* monoclinic hafnium dioxide in P21/c, monoclinic, pair made of N replacing O and Al replacing Hf, charge -1, spin 1/2, on the O site with 3 Hf at a mean 2.08 Å, about C1 symmetry, nucleus: O with 3 Hf at 2.03 to 2.14 Å, 2.95 Å from the atom with the most spin: DD-PBE0 on HSE06 geometries (remark: this charge is never the stable one) isotropic ¹⁷O hyperfine coupling a -5.08 MHz, axial ¹⁷O hyperfine coupling b (A∥ = a + 2b) -3.63 MHz, quadrupole coupling eQVzz/h of ¹⁷O -0.63 MHz, net spin on the atom (in its Voronoi cell) 0.022 electrons